{"compound": "monoclinic Pd8Au3 intermetallic", "space_group": "C2/m", "system": "(100) facet, 8.5 Å thick film", "method": "HSE06", "workfunction [eV]": 5.07}
{"compound": "AuSb", "space_group": "Pnma", "system": "(100) surface, 12.3 Å film", "method": "HSE06", "workfunction [eV]": 4.40}
{"compound": "monoclinic KAgInCl6 (potassium silver indium chloride)", "space_group": "C2", "system": "(100) facet, 3.5 Å thick film", "method": "HSE06", "workfunction [eV]": 6.58}
{"compound": "tetragonal Hf4RuRh3 intermetallic", "space_group": "I4/mmm", "system": "(100) facet, 6.8 Å thick film", "method": "HSE06", "workfunction [eV]": 4.19}
{"compound": "Hf6Sb2As", "space_group": "P-62m", "system": "(10-10) surface, 12.9 Å film", "method": "HSE06", "workfunction [eV]": 3.99}
{"compound": "RhPdAs (rhodium palladium arsenide)", "system": "slab cut parallel to the (100) plane, ~8 Å thick, indexed on the ordered crystal's axes", "method": "PBEsol", "workfunction [eV]": 4.68}
{"compound": "LaRuSn3", "space_group": "I4mm", "system": "(100) surface, 4.7 Å film", "method": "optPBE-vdW", "workfunction [eV]": 4.03}
{"compound": "Zr3TiTe8 (zirconium titanium telluride)", "system": "Bi incorporated on the Te sublattice (BiTe) (next to 1 Ti and 2 Zr) in a sheet, 1 of 24 replaced", "method": "vdW-DF2", "workfunction [eV]": 5.27}
{"compound": "PdCu8 intermetallic", "system": "slab cut parallel to the (100) plane, film thickness ~12 Å, {110}-oriented with respect to the parent cubic axes", "method": "r2SCAN", "workfunction [eV]": 4.46}
{"compound": "orthorhombic Zr2Pd2Au intermetallic", "space_group": "Cmcm", "system": "(001) facet, 4.9 Å thick film", "method": "BEEF-vdW", "workfunction [eV]": 4.11}
{"compound": "trigonal SrMgAg2Ga2 intermetallic", "space_group": "P-3m1", "system": "(10-10) facet, 11.6 Å thick film", "method": "r2SCAN", "workfunction [eV]": 4.16}
{"compound": "cubic VCrIrSi (vanadium chromium iridium silicide)", "space_group": "F-43m", "system": "(110) facet, 8.2 Å thick film", "method": "PBEsol", "workfunction [eV]": 4.77}
{"compound": "orthorhombic ScIrAl2 intermetallic", "space_group": "Cmcm", "system": "(001) facet, 14.0 Å thick film", "method": "LDA", "workfunction [eV]": 4.17}
{"compound": "orthorhombic Y2ZrCo2 intermetallic", "space_group": "Immm", "system": "(100) facet, 7.5 Å thick film", "method": "vdW-DF-C09", "workfunction [eV]": 2.56}
{"compound": "orthorhombic Y2NiP (yttrium nickel phosphide)", "space_group": "Amm2", "system": "(110) facet, 8.3 Å thick film", "method": "MGGAC", "workfunction [eV]": 3.09}
{"compound": "rhombohedral Ti3In2 intermetallic", "space_group": "R-3m", "system": "(0001) facet, 14.6 Å thick film", "method": "PBEsol", "workfunction [eV]": 3.38}
{"compound": "tetragonal Hf2Zr2TiN5 (hafnium zirconium titanium nitride)", "space_group": "I4mm", "system": "(110) facet, 9.0 Å thick film", "method": "vdW-DF3-opt1", "workfunction [eV]": 2.66}
{"compound": "tetragonal Nb5Al3 intermetallic", "space_group": "I4/mcm", "system": "(101) facet, 6.8 Å thick film", "method": "HSE06", "workfunction [eV]": 4.35}
{"compound": "tetragonal PtHg intermetallic", "space_group": "P4/mmm", "system": "(110) facet, 4.2 Å thick film", "method": "r2SCAN", "workfunction [eV]": 4.94}
{"compound": "orthorhombic Sc2Si3 (scandium silicide)", "space_group": "Fdd2", "system": "(100) facet, 6.7 Å thick film", "method": "MS1", "workfunction [eV]": 3.48}
{"compound": "rhombohedral PtAg intermetallic", "space_group": "R-3m", "system": "(0001) facet, 9.4 Å thick film", "method": "HSE06", "remark": "doubtful", "workfunction [eV]": 4.51}
{"compound": "tetragonal La2Ir2Pt2P3 (lanthanum iridium platinum phosphide)", "space_group": "I-4m2", "system": "(100) facet, 4.1 Å thick film", "method": "SOGGA", "workfunction [eV]": 4.07}
{"compound": "Ta3Pd", "space_group": "Cmmm", "system": "(100) surface, 5.2 Å film", "method": "HSE12s", "workfunction [eV]": 3.82}
{"compound": "TiTaNbIr", "space_group": "F-43m", "system": "(110) surface, 8.9 Å film", "method": "BLYP", "workfunction [eV]": 4.07}